Simulation summary

Crystal & System & Method & Remark & Result \\
\hline
polar Pca2_1 Hf$_{0.5}$Zr$_{0.5}$O$_{2}$(111) slab between the (0001) faces of two ruthenium electrodes shorted together & 6 cation planes thick, ordered alloy, hcp Ru strained to fit the film, abrupt single-domain model, polarization counted from cubic fluorite, with Mo in place of the metal of the electrode's first plane at its top interface & LDA on r²SCAN+rVV10 geometries & not checked against measurements & ferroelectric modulation of the two-interface mean electron barrier (P↑ minus P↓) -0.07 eV; energy asymmetry between the polar states, E(P$_{up}$) − E(P$_{down}$) 0.05 J m-2 \\
wurtzite-phase Al$_{0.67}$Sc$_{0.33}$N(0001) layer between two molybdenum (110) contacts held at the same potential & 8 cation planes thick, ordered alloy with zigzag chains of the rarer cation, bcc Mo strained to fit the film, abrupt single-domain model, with 1/3 N removed and 1/3 O added for each outermost cation at its top interface & PBEsol on r²SCAN+rVV10 geometries & not checked against measurements & ferroelectric modulation of the two-interface mean electron barrier (P↑ minus P↓) -0.29 eV; energy asymmetry between the polar states, E(P$_{up}$) − E(P$_{down}$) -0.29 J m-2 \\
a shorted capacitor of polar (Pca21) Hf0.5Zr0.5O2 (001) between Ta-ended TaN(111) electrodes & 8 cation planes thick, ordered alloy, rock-salt TaN strained to fit the film, abrupt single-domain model, polarization counted from cubic fluorite, with 1/2 N added for each outermost cation at its top interface & RPBE on r²SCAN+rVV10 geometries & not checked against measurements; an electrode reconstructed & ferroelectric modulation of the two-interface mean electron barrier (P↑ minus P↓) -0.39 eV; energy asymmetry between the polar states, E(P$_{up}$) − E(P$_{down}$) 0.54 J m-2 \\
ferroelectric orthorhombic (Pca2_1) Hf$_{0.5}$Zr$_{0.5}$O$_{2}$(111) sandwiched between short-circuited Pt(111) electrodes & 6 cation planes thick, ordered alloy, fcc Pt strained to fit the film, abrupt single-domain model, polarization counted from cubic fluorite, with Al in place of all the outermost cations and 1/2 O removed for each outermost cation at its top interface & LDA on r²SCAN+rVV10 geometries & not checked against measurements; an electrode reconstructed & ferroelectric modulation of the two-interface mean electron barrier (P↑ minus P↓) 0.28 eV \\
short-circuited CoSi$_{2}$(001)/Hf$_{0.5}$Zr$_{0.5}$O$_{2}$(001)/CoSi$_{2}$(001) capacitor with a ferroelectric Pca2_1 film and Si-terminated electrodes & 8 cation planes thick, ordered alloy, fluorite-type CoSi2 strained to fit the film, abrupt single-domain model, polarization counted from cubic fluorite, with 1/2 O removed and 1/2 F added for each outermost cation at its top interface & PBEsol on r²SCAN+rVV10 geometries & not checked against measurements; the electrode is strained by up to 5.1% & ferroelectric modulation of the two-interface mean electron barrier (P↑ minus P↓) 0.34 eV; energy asymmetry between the polar states, E(P$_{up}$) − E(P$_{down}$) -0.12 J m-2 \\
(0001)-oriented wurtzite Al$_{0.67}$Sc$_{0.33}$N between short-circuited titanium-terminated TiN(111) electrodes & 8 cation planes thick, ordered alloy with zigzag chains of the rarer cation, rock-salt TiN strained to fit the film, single domain, with Ga in place of all the outermost cations at its top interface & RPBE on r²SCAN+rVV10 geometries & not checked against measurements; the electrode is strained by up to 5.6%; an interface reacted; carriers spilled into the film in r2SCAN+rVV10, so barriers and fields reflect a pinned band edge, not the interface & ferroelectric modulation of the two-interface mean electron barrier (P↑ minus P↓) -0.03 eV \\
polar Pca2_1 ZrO$_{2}$(111) slab between the (0001) faces of two ruthenium electrodes shorted together & 6 cation planes thick, hcp Ru strained to fit the film, abrupt single-domain model, polarization counted from cubic fluorite, with 1/2 O removed and 1/2 N added for each outermost cation at its top interface & RPBE on r²SCAN+rVV10 geometries & not checked against measurements & ferroelectric modulation of the two-interface mean electron barrier (P↑ minus P↓) -0.16 eV; energy asymmetry between the polar states, E(P$_{up}$) − E(P$_{down}$) -0.21 J m-2 \\
short-circuited RuO$_{2}$(100)/Hf$_{0.5}$Zr$_{0.5}$O$_{2}$(001)/RuO$_{2}$(100) capacitor with a polar Pca2_1 film and O-terminated electrodes & 8 cation planes thick, ordered alloy, rutile RuO2 strained to fit the film, abrupt single-domain model, polarization counted from cubic fluorite, with 1/2 O added and 1/2 H added for each outermost cation at its top interface & LDA on r²SCAN+rVV10 geometries & not checked against measurements; sensitive to spin & ferroelectric modulation of the two-interface mean electron barrier (P↑ minus P↓) 0.70 eV \\
polar Pca2_1 Hf$_{0.5}$Zr$_{0.5}$O$_{2}$(001) slab between the (110) faces of two tungsten electrodes shorted together & 8 cation planes thick, ordered alloy, bcc W strained to fit the film, abrupt single-domain model, polarization counted from cubic fluorite, with 1/2 F added for each outermost cation at its top interface & TASK on r²SCAN+rVV10 geometries & not checked against measurements & ferroelectric modulation of the two-interface mean electron barrier (P↑ minus P↓) 0.19 eV \\
polar Pca2_1 HfO$_{2}$(001) slab between the (110) faces of two tungsten electrodes shorted together & 8 cation planes thick, bcc W strained to fit the film, abrupt single-domain model, polarization counted from cubic fluorite, with 1/2 O removed and 1/2 N added for each outermost cation at its top interface & PBEsol on r²SCAN+rVV10 geometries & not checked against measurements & ferroelectric modulation of the two-interface mean electron barrier (P↑ minus P↓) -0.47 eV; energy asymmetry between the polar states, E(P$_{up}$) − E(P$_{down}$) 0.09 J m-2 \\
shorted capacitor of wurtzite Al0.67Sc0.33N (0001) on Pt(111) and under Hf-ended HfN(111) & 8 cation planes thick, ordered alloy with zigzag chains of the rarer cation, fcc Pt and rock-salt HfN strained to fit the film, abrupt single-domain model & r²SCAN+rVV10 & not checked against measurements & ferroelectric modulation of the two-interface mean electron barrier (P↑ minus P↓) -0.59 eV; energy asymmetry between the polar states, E(P$_{up}$) − E(P$_{down}$) 2.16 J m-2; V$_{top}$ for equally stable P↑ and P↓ states (first order) -1.03 V \\
polar Pca2_1 HfO$_{2}$(001) slab between the (110) faces of two molybdenum electrodes shorted together & 8 cation planes thick, bcc Mo strained to fit the film, abrupt single-domain model, polarization counted from cubic fluorite, with 1/2 O added and 1/2 H added for each outermost cation at its top interface & RPBE on r²SCAN+rVV10 geometries & not checked against measurements & ferroelectric modulation of the two-interface mean electron barrier (P↑ minus P↓) -0.33 eV; energy asymmetry between the polar states, E(P$_{up}$) − E(P$_{down}$) 0.12 J m-2 \\